{"formula": "Na₂AuNpO₆", "sg": "C2/m", "xc": "r²SCAN", "EFG tensor eigenvalue Vzz for Au [×10²¹ V/m²]": 13.7, "EFG asymmetry (Au)": 0.29}
{"formula": "RhIrPt", "sg": "P4/nmm", "xc": "r²SCAN", "EFG tensor eigenvalue Vzz for Pt [×10²¹ V/m²]": 1.86, "EFG asymmetry (Pt)": 0.00}
{"formula": "Ba₇PtAu₄", "sg": "Cm", "xc": "r²SCAN", "EFG tensor eigenvalue Vzz for Pt [×10²¹ V/m²]": -2.60, "EFG asymmetry (Pt)": 0.53}
{"formula": "LaPtAlGe2", "sg": "I4mm", "xc": "r²SCAN", "EFG tensor eigenvalue Vzz for Pt [×10²¹ V/m²]": -6.25, "EFG asymmetry (Pt)": 0.00}